Simulation summary

Task: estimate the HSE06 ΔSCF on r²SCAN+rVV10 geometries result for a C atom (bonded to 2 H, C and Zn) of intact adsorbed ZnEt2 on monoclinic HfO2(001) after fluorination, with 7.6 F atoms/nm² in bridge sites (coverage 0.95 per nm²) (remark: not checked against measurements; one of several forms of this termination; the surface is metastable, as it has a lower form).
Answer: core-level C 1s binding-energy shift (relative to C bonded to 2 H, C and Zn in gaseous ZnEt2) -0.40 eV